r2SCAN shifted to the HSE06 gap gives rhombohedral RbBa₃BiO₆ (space group No. 167) a n∞ of 1.98, an ε_inf of 3.91, a real part of the complex refractive index at 589 nm of 2.04, a long-wavelength birefringence of 0.025, an optical birefringence at 589 nm of 0.032 and a V-number of 19.
r2SCAN shifted to the HSE06 gap predicts that triclinic Sr₄Nb₃O₁₀(PO₄) (space group No. 1) has a threshold energy for direct absorption of 1 per micrometer of 4.23 eV, a calculated absorption onset relative to the band gap of 0.66 eV, a threshold energy for direct absorption of 10 per micrometer of 5.29 eV, a direct optical absorption coefficient α at λ = 589 nm of 0.00 per μm and an ideal solar conversion efficiency of a 0.5 micron thick PV cell without phonon-assisted absorption of 0.0 %.
r²SCAN predicts that tetragonal Ti₂PtGa (space group No. 123) has an average volume per atom of 16 A^3/atom.
r²SCAN gives orthorhombic YRhPtAu (space group No. 47) an elastic tensor component C44 of 89.3 GPa, an elastic tensor component C55 of 88.0 GPa and an elastic tensor component C66 of 72.5 GPa.